First-principles data

At the r²SCAN level, CaLaRu₆B₄ (space group Pmmm) (remark: metallic, and in good metals electrons carry most of the heat) shows a K/μ of 2.31, a P-wave velocity VP of 6.30 km s⁻¹, a sound velocity vT (shear mode) of 3.30 km s⁻¹, an average speed of sound of 3.69 km s⁻¹, a Debye temperature of 464 K and a glass limit of κ_lat of 1.3 W/m-K.
At the r²SCAN level, Pt₅Ga (space group C2/m) (remark: metallic, and in good metals electrons carry most of the heat) shows a K/μ of 5.03, a P-wave velocity VP of 4.04 km s⁻¹, a sound velocity vT (shear mode) of 1.60 km s⁻¹, an average speed of sound of 1.81 km s⁻¹, a Debye temperature of 219 K and a glass limit of κ_lat of 0.66 W/m-K.
According to r²SCAN, Ag₄InP₁₀ (space group R3m) (remark: metallic, and in good metals electrons carry most of the heat) has a K/μ of 2.46, a P-wave velocity VP of 4.73 km s⁻¹, a sound velocity vT (shear mode) of 2.43 km s⁻¹, an average speed of sound of 2.72 km s⁻¹, a Debye temperature of 297 K and a glass limit of κ_lat of 0.72 W/m-K.
According to r²SCAN, CrRh₃Zn₂ (space group P4/mmm) (remark: metallic, and in good metals electrons carry most of the heat) has a K/μ of 2.49, a P-wave velocity VP of 5.49 km s⁻¹, a sound velocity vT (shear mode) of 2.80 km s⁻¹, an average speed of sound of 3.14 km s⁻¹, a Debye temperature of 394 K and a glass limit of κ_lat of 1.1 W/m-K.
At the r²SCAN level, Sc5Si2As (space group I4/mcm) (remark: metallic, and in good metals electrons carry most of the heat) shows a K/μ of 1.69, a P-wave velocity VP of 6.48 km s⁻¹, a sound velocity vT (shear mode) of 3.73 km s⁻¹, an average speed of sound of 4.14 km s⁻¹, a Debye temperature of 458 K and a glass limit of κ_lat of 1.1 W/m-K.
At the r²SCAN level, Sr₃MgIn₁₂ (space group P4/mmm) (remark: metallic, and in good metals electrons carry most of the heat) shows a K/μ of 1.78, a P-wave velocity VP of 2.94 km s⁻¹, a sound velocity vT (shear mode) of 1.66 km s⁻¹, an average speed of sound of 1.85 km s⁻¹, a Debye temperature of 182 K and a glass limit of κ_lat of 0.38 W/m-K.
At the r²SCAN level, Ti₄FeRu (space group Amm2) (remark: metallic, and in good metals electrons carry most of the heat) shows a K/μ of 1.80, a P-wave velocity VP of 6.22 km s⁻¹, a sound velocity vT (shear mode) of 3.51 km s⁻¹, an average speed of sound of 3.90 km s⁻¹, a Debye temperature of 473 K and a glass limit of κ_lat of 1.2 W/m-K.
At the r²SCAN level, YCu₁₁Ga (space group C2/m) (remark: metallic, and in good metals electrons carry most of the heat) shows a K/μ of 2.80, a P-wave velocity VP of 4.90 km s⁻¹, a sound velocity vT (shear mode) of 2.41 km s⁻¹, an average speed of sound of 2.71 km s⁻¹, a Debye temperature of 342 K and a glass limit of κ_lat of 0.97 W/m-K.
At the r²SCAN level, Rb₂Au₃Tl (space group Pmma) (remark: metallic, and in good metals electrons carry most of the heat) shows a K/μ of 2.08, a P-wave velocity VP of 2.40 km s⁻¹, a sound velocity vT (shear mode) of 1.30 km s⁻¹, an average speed of sound of 1.45 km s⁻¹, a Debye temperature of 139 K and a glass limit of κ_lat of 0.29 W/m-K.
According to r²SCAN, IrPt₃ (space group R3̄m) (remark: metallic, and in good metals electrons carry most of the heat) has a K/μ of 3.32, a P-wave velocity VP of 4.39 km s⁻¹, a sound velocity vT (shear mode) of 2.04 km s⁻¹, an average speed of sound of 2.29 km s⁻¹, a Debye temperature of 277 K and a glass limit of κ_lat of 0.77 W/m-K.
At the r²SCAN+rVV10 level, Ba₂FeSbSe₅ (space group Pnma) shows a K/μ of 1.78, a P-wave velocity VP of 3.19 km s⁻¹, a sound velocity vT (shear mode) of 1.81 km s⁻¹, an average speed of sound of 2.01 km s⁻¹, a Debye temperature of 194 K and a glass limit of κ_lat of 0.40 W/m-K.
According to r²SCAN, ZnSO4·H2O (space group C2/c) has a K/μ of 2.21, a P-wave velocity VP of 5.43 km s⁻¹, a sound velocity vT (shear mode) of 2.89 km s⁻¹, an average speed of sound of 3.23 km s⁻¹, a Debye temperature of 448 K and a glass limit of κ_lat of 1.4 W/m-K.
At the r²SCAN level, CdRhF₆ (space group R3̄) shows a K/μ of 2.02, a P-wave velocity VP of 3.13 km s⁻¹, a sound velocity vT (shear mode) of 1.71 km s⁻¹, an average speed of sound of 1.91 km s⁻¹, a Debye temperature of 237 K and a glass limit of κ_lat of 0.64 W/m-K.
According to r²SCAN, Sr3GeO5 (space group P4/ncc) has a K/μ of 1.26, a P-wave velocity VP of 4.72 km s⁻¹, a sound velocity vT (shear mode) of 2.93 km s⁻¹, an average speed of sound of 3.23 km s⁻¹, a Debye temperature of 386 K and a glass limit of κ_lat of 0.95 W/m-K.
According to r²SCAN, TiNb₃C₂As₂ (space group P3m1) (remark: metallic, and in good metals electrons carry most of the heat) has a K/μ of 1.55, a P-wave velocity VP of 7.25 km s⁻¹, a sound velocity vT (shear mode) of 4.27 km s⁻¹, an average speed of sound of 4.73 km s⁻¹, a Debye temperature of 584 K and a glass limit of κ_lat of 1.5 W/m-K.
At the r²SCAN+rVV10 level, Ba₄In₂Te₂Se₅ (space group P4/mbm) shows a K/μ of 1.88, a P-wave velocity VP of 3.20 km s⁻¹, a sound velocity vT (shear mode) of 1.78 km s⁻¹, an average speed of sound of 1.99 km s⁻¹, a Debye temperature of 186 K and a glass limit of κ_lat of 0.37 W/m-K.
According to r²SCAN, Ta6Mo (space group R-3m) (remark: metallic, and in good metals electrons carry most of the heat) has a K/μ of 3.12, a P-wave velocity VP of 4.35 km s⁻¹, a sound velocity vT (shear mode) of 2.06 km s⁻¹, an average speed of sound of 2.32 km s⁻¹, a Debye temperature of 265 K and a glass limit of κ_lat of 0.70 W/m-K.
According to r²SCAN, Mg₁₆InAl₁₂ (space group Cm) (remark: metallic, and in good metals electrons carry most of the heat) has a K/μ of 2.15, a P-wave velocity VP of 6.06 km s⁻¹, a sound velocity vT (shear mode) of 3.25 km s⁻¹, an average speed of sound of 3.63 km s⁻¹, a Debye temperature of 399 K and a glass limit of κ_lat of 0.95 W/m-K.
At the r²SCAN level, YIr₂Ge₂ (space group P4/nmm) (remark: metallic, and in good metals electrons carry most of the heat) shows a K/μ of 3.33, a P-wave velocity VP of 4.61 km s⁻¹, a sound velocity vT (shear mode) of 2.13 km s⁻¹, an average speed of sound of 2.40 km s⁻¹, a Debye temperature of 275 K and a glass limit of κ_lat of 0.73 W/m-K.
According to r²SCAN, ZrTa₂B₆ (space group P6/mmm) (remark: metallic, and in good metals electrons carry most of the heat) has a K/μ of 1.32, a P-wave velocity VP of 7.61 km s⁻¹, a sound velocity vT (shear mode) of 4.67 km s⁻¹, an average speed of sound of 5.16 km s⁻¹, a Debye temperature of 726 K and a glass limit of κ_lat of 2.1 W/m-K.
At the r²SCAN+rVV10 level, Ag₂SiTeS₄ (space group P1) shows a K/μ of 3.09, a P-wave velocity VP of 3.62 km s⁻¹, a sound velocity vT (shear mode) of 1.72 km s⁻¹, an average speed of sound of 1.94 km s⁻¹, a Debye temperature of 207 K and a glass limit of κ_lat of 0.50 W/m-K.
At the r²SCAN level, YZrCu₂Ga₂ (space group P6̄m2) (remark: metallic, and in good metals electrons carry most of the heat) shows a K/μ of 1.59, a P-wave velocity VP of 5.26 km s⁻¹, a sound velocity vT (shear mode) of 3.07 km s⁻¹, an average speed of sound of 3.41 km s⁻¹, a Debye temperature of 388 K and a glass limit of κ_lat of 0.93 W/m-K.
At the r²SCAN level, TmFe4Al8 (space group I4/mmm) (remark: metallic, and in good metals electrons carry most of the heat) shows a K/μ of 1.34, a P-wave velocity VP of 6.71 km s⁻¹, a sound velocity vT (shear mode) of 4.10 km s⁻¹, an average speed of sound of 4.53 km s⁻¹, a Debye temperature of 554 K and a glass limit of κ_lat of 1.4 W/m-K.
At the r²SCAN level, CuInHfS3 (space group Cmcm) shows a K/μ of 1.71, a P-wave velocity VP of 3.59 km s⁻¹, a sound velocity vT (shear mode) of 2.06 km s⁻¹, an average speed of sound of 2.29 km s⁻¹, a Debye temperature of 247 K and a glass limit of κ_lat of 0.56 W/m-K.